Calculations on an O atom (neighbours Zn at 1.89 Å (which has 4 O), Zn at 1.91 Å (4 O), Zn at 2.07 Å (3 O), In at 2.21 Å (7 O); 2.88 Å from the defect) at an O vacancy (charge 0; the missing O was bonded to 1 In and 3 Zn; nearest metals In at 1.5 Å, Zn at 1.5 Å, Zn at 2.4 Å, Zn at 2.9 Å and In at 3.5 Å) in non-crystalline In–Ga–Zn oxide with [In]:[Ga]:[Zn] = 5:1:6 with HSE06 ΔSCF on r2SCAN geometries (remark: not checked against measurements; a learned potential made the glass; it may ionize in a larger cell) yield an O 1s chemical shift in binding energy, referenced to the average of all O sites in the defect-free film of 0.01 eV.